DFT results

In3AlAs2Sb2 (space group P-4m2) by DFT-r2SCAN → calculated energy band gap 0.29 eV